{"formula": "α-cristobalite SiO₂(101) with 4.9 Si-H groups per nm²", "case": "O atom (in HO2; bonded to O, and to Si of the surface) of reacted O2 (turned into HO2 (with H from the slab, on Si)), surface coverage 0.61 nm⁻²", "xc": "r2SCAN ΔSCF on r2SCAN+rVV10 geometries", "remark": "not checked against measurements; other products may be lower", "initial-state component of the O 1s binding energy shift with respect to O coordinated by 2 H atoms in gaseous H₂O [eV]": 1.54}
{"formula": "bare m-HfO₂(-111) surface", "case": "F atom (bonded to Xe, and to Hf of the surface) of intact adsorbed XeF2, surface coverage 0.76 nm⁻²", "xc": "r2SCAN on r2SCAN+rVV10 geometries", "remark": "at best metastable, as a reacted form is lower", "Bader charge on F in the ground state [e]": -0.67}